When a neutral N atom on Si's site in clean Si(001)-(2×1) surface with Sb as the topmost atomic layer (surface cell area 2.36 nm²) is calculated with r2SCAN+rVV10 (remark: this method missed its lab check; includes a rearrangement of the surface), the segregation energy from the ninth to the second atomic layer, negative if favourable is -0.51 eV, the layer-9-to-layer-3 segregation energy, inter-row position, negative values favour segregation is 0.14 eV, the third-layer segregation energy under a dimer row, referenced to the ninth layer, negative if favourable is -0.49 eV, the energy of the atom in the fourth layer between the dimer rows relative to the ninth layer is 0.06 eV, the layer-9-to-layer-4 segregation energy, beneath-dimer-row position, negative values favour segregation is -0.27 eV and the segregation energy from the ninth to the sixth atomic layer, negative if favourable is 0.00 eV.
We ran HSE06-D3(BJ)//r2SCAN+rVV10 on a neutral Ga atom on Si's site in clean Si(001)-(2×1) surface with As as the topmost atomic layer (surface cell area 2.36 nm²) (remark: r2SCAN+rVV10 missed its lab check; its electronic state is in doubt) and found that its segregation energy from the ninth to the second atomic layer, negative if favourable is -0.63 eV, its layer-9-to-layer-3 segregation energy, inter-row position, negative values favour segregation is -0.26 eV, its energy of the atom in the fourth layer between the dimer rows relative to the ninth layer is -0.11 eV, its layer-9-to-layer-4 segregation energy, beneath-dimer-row position, negative values favour segregation is 0.10 eV and its segregation energy from the ninth to the sixth atomic layer, negative if favourable is -0.03 eV.